Simulation summary

When Cu6/H-Si(111), with one H on every top Si atom (best structure from the search, no reaction with the substrate) is calculated with r2SCAN+rVV10 (remark: this method missed its lab check; an atom lies within the surface; includes the cost of raising sunken adatoms to the surface; a larger cell may hold a lower, longer shape; rests on an intact structure that is metastable against reacting with the surface), the energy gain per atom on clustering of isolated adatoms (positive if clustering is favorable) is 0.52 eV and the energy to remove one atom from the cluster as an isolated adatom is 1.12 eV. We ran r2SCAN+rVV10 on Ta_4 cluster on the bare TiN(111) surface with Ti as the outermost layer (best structure from the search, no reaction with the substrate) (remark: this method missed its lab check; the program warned about an electronic state; the slab's magnetism may be an artefact) and found that its energy gain per atom on clustering of isolated adatoms (positive if clustering is favorable) is 0.89 eV and its energy to remove one atom from the cluster as an isolated adatom is 1.31 eV.